α-quartz SiO2, C–F defect pair (C_Si–F_O), charge 0, spin 1/2, about C1 symmetry, nucleus: F with 1 Si at 1.58 Å, part of the defect, 2.85 Å from the atom with the most spin by r2SCAN on HSE06 geometries (remark: in a test radical the isotropic part was over 25% off the all-electron value) → ¹⁹F isotropic hfc constant 24.8 MHz, anisotropic hf coupling A_aniso of ¹⁹F (A∥ = A_iso + 2A_aniso) 2.21 MHz
monoclinic HfO2 (P21/c), Al on Hf's site next to F on O's site, charge +1, spin 1/2, on the O site with 3 Hf at a mean 2.08 Å, about C1 symmetry, nucleus: F with 2 Hf at 2.21 Å and 1 Al at 2.35 Å, part of the defect, 2.63 Å from the atom with the most spin by PBEsol on HSE06 geometries (remark: a lower, rearranged state exists; in a test radical the isotropic part was over 25% off the all-electron value) → ¹⁹F isotropic hfc constant 0.96 MHz, anisotropic hf coupling A_aniso of ¹⁹F (A∥ = A_iso + 2A_aniso) 8.77 MHz